First-principles data

r²SCAN+rVV10//rev-vdW-DF2 predicts that the reaction Rh(hfac)(CO)2* + O* → Rh(CF3C(O)CC(CF3)O)(CO)2* + OH* on Rh(211) precovered with 5.6 O per nm² (1.78 nm² cell, hfac: hexafluoroacetylacetonate) (remark: the same calculation in rev-vdW-DF2 missed its lab check on clean surfaces' barriers; the layer rearranges into a higher form than its reference, and a lower one may exist; the slab's lower magnetic state isn't used) has an activation barrier from the separately adsorbed reactants of 1.93 eV.